Simulation summary

| formula | system | functional | remark | harmonic frequency [cm-1] |
|---|---|---|---|---|
| α-cristobalite SiO2(101) with a single-silanol density of 4.9 nm⁻² | band of the Mo-O stretch of O bonded to Mo (one mode per cell) at the reacting site before the step O-MoOCl3* + NH3 → O-MoOCl2(NH2)* + HCl (earlier: MoOCl4 binds at O-H and loses Cl as HCl), 1.6 nm² supercell | PBEsol | such values missed their lab check in r2SCAN+rVV10 | 1038 |